First-principles data

orthorhombic CoRh2Sc6 in Fmmm, No. 69 by r2SCAN -> Sc–Co nearest-neighbor distance 2.75 Å, Sc–Rh nearest-neighbor distance 2.76 Å
tetragonal ordered Sn0.25Ge0.25Si0.5 in I-42d, No. 122 by r2SCAN -> Ge–Si nearest-neighbor distance 2.42 Å, Sn–Si nearest-neighbor distance 2.59 Å
monoclinic GeK2NpTe4 in P2/m, No. 10 by r²SCAN+rVV10 -> Ge–Te nearest-neighbor distance 3.02 Å, Np–Te nearest-neighbor distance 3.02 Å, K–Te nearest-neighbor distance 3.48 Å
tetragonal B2Ni4Y in P4_2/mnm, No. 136 by r2SCAN -> Ni–B nearest-neighbor distance 2.12 Å, Y–B nearest-neighbor distance 2.64 Å
tetragonal Au2Pd2Zn in I4/mmm, No. 139 by r2SCAN -> Pd–Zn nearest-neighbor distance 2.59 Å, Pd–Au nearest-neighbor distance 2.85 Å
LiMgPaS4 in Imma by r2SCAN -> Li–S nearest-neighbor distance 2.50 Å, Pa–S nearest-neighbor distance 2.59 Å, Mg–S nearest-neighbor distance 2.60 Å
orthorhombic GaLaNiZn2 in Imm2, No. 44 by r2SCAN -> Ni–Zn nearest-neighbor distance 2.41 Å, Ni–Ga nearest-neighbor distance 2.43 Å, La–Zn nearest-neighbor distance 3.21 Å
triclinic Cl8Fr3Pu2 in P-1, No. 2 by r²SCAN+rVV10 -> Pu–Cl nearest-neighbor distance 2.76 Å, Fr–Cl nearest-neighbor distance 3.39 Å
Sc5NiGa2 in Pbam by r2SCAN -> Sc–Ni nearest-neighbor distance 2.57 Å, Sc–Ga nearest-neighbor distance 2.82 Å
tetragonal AgMgSe2 in P4/mmm, No. 123 by r2SCAN -> Ag–Se nearest-neighbor distance 2.73 Å, Mg–Se nearest-neighbor distance 2.73 Å
Mn3Fe2Ge3 in P63/mcm by r2SCAN -> nearest-neighbour Fe–Fe distance 2.45 Å, Mn–Ge nearest-neighbor distance 2.47 Å
monoclinic Ge2La2Zn in C2/m, No. 12 by r2SCAN -> Zn–Ge nearest-neighbor distance 2.44 Å, La–Ge nearest-neighbor distance 3.13 Å
monoclinic IrO6PdSr2 in C2/m, No. 12 by r2SCAN -> Ir–O nearest-neighbor distance 1.89 Å, Pd–O nearest-neighbor distance 2.00 Å, Sr–O nearest-neighbor distance 2.46 Å
Na4Mn3USe8 in R-3m by r2SCAN -> Mn–Se nearest-neighbor distance 2.64 Å, U–Se nearest-neighbor distance 2.76 Å, Na–Se nearest-neighbor distance 2.95 Å
SbTeAt in P3m1 by r²SCAN+rVV10 -> Sb–Te nearest-neighbor distance 2.98 Å, Sb–At nearest-neighbor distance 3.28 Å
Ca8LaPd6 in R-3 by r2SCAN -> La–Pd nearest-neighbor distance 2.94 Å, Ca–Pd nearest-neighbor distance 2.99 Å
orthorhombic Nb2PtRh3 in Cmmm, No. 65 by r2SCAN -> Nb–Rh nearest-neighbor distance 2.70 Å, Rh–Pt nearest-neighbor distance 2.75 Å
orthorhombic K2PtSSe in Imm2, No. 44 by r²SCAN+rVV10 -> Pt–S nearest-neighbor distance 2.38 Å, Pt–Se nearest-neighbor distance 2.48 Å, K–S nearest-neighbor distance 3.24 Å
La6Ag2AuC in P21/c by r2SCAN -> La–C nearest-neighbor distance 2.60 Å, La–Au nearest-neighbor distance 3.02 Å, La–Ag nearest-neighbor distance 3.18 Å
monoclinic BrCsO3U in P2_1/m, No. 11 by r²SCAN+rVV10 -> U–O nearest-neighbor distance 1.81 Å, Cs–O nearest-neighbor distance 2.97 Å, O–Br nearest-neighbor distance 3.08 Å
CrRh2Al8 in Immm by r2SCAN -> Cr–Al nearest-neighbor distance 2.55 Å, Rh–Al nearest-neighbor distance 2.56 Å
orthorhombic ordered Hf1.5Zr1.5Co2 in Amm2, No. 38 by r2SCAN -> Hf–Co nearest-neighbor distance 2.57 Å, Zr–Co nearest-neighbor distance 2.58 Å
monoclinic Al4Am3LaO12 in C2, No. 5 by r2SCAN -> Al–O nearest-neighbor distance 1.88 Å, Am–O nearest-neighbor distance 2.39 Å, La–O nearest-neighbor distance 2.42 Å
WFe5Pt6 in Cmmm by r2SCAN -> Fe–Pt nearest-neighbor distance 2.70 Å, W–Pt nearest-neighbor distance 2.70 Å
orthorhombic Ca3Cu4Ge4 in Immm, No. 71 by r2SCAN -> Cu–Ge nearest-neighbor distance 2.36 Å, Ca–Cu nearest-neighbor distance 3.14 Å, Ca–Ge nearest-neighbor distance 3.14 Å
tetragonal Nb6PdTa in I4/mmm, No. 139 by r2SCAN -> nearest-neighbour Nb–Nb distance 2.79 Å, Nb–Pd nearest-neighbor distance 2.85 Å, Ta–Nb nearest-neighbor distance 2.85 Å
NiRh9Ir2 in P4/mmm by r2SCAN -> Ni–Rh nearest-neighbor distance 2.65 Å, nearest-neighbour Rh–Rh distance 2.65 Å, Rh–Ir nearest-neighbor distance 2.67 Å
MgHfFe4 in F-43m by r2SCAN -> nearest-neighbour Fe–Fe distance 2.45 Å, Hf–Fe nearest-neighbor distance 2.90 Å, Mg–Fe nearest-neighbor distance 2.90 Å
Sr3IrCu in Pmmn by r2SCAN -> Ir–Cu nearest-neighbor distance 2.45 Å, Sr–Ir nearest-neighbor distance 3.10 Å
monoclinic Cl3ErHoN in C2/m, No. 12 by r²SCAN+rVV10 -> Er–N nearest-neighbor distance 2.20 Å, Ho–N nearest-neighbor distance 2.26 Å, Er–Cl nearest-neighbor distance 2.70 Å, Ho–Cl nearest-neighbor distance 2.74 Å
Co4IrGa5 in P4/mmm by r2SCAN -> Co–Ga nearest-neighbor distance 2.47 Å, Ir–Ga nearest-neighbor distance 2.60 Å
Y2IrGe2 in P4/mbm by r2SCAN -> nearest-neighbour Ge–Ge distance 2.56 Å, Ir–Ge nearest-neighbor distance 2.59 Å, Y–Ge nearest-neighbor distance 2.85 Å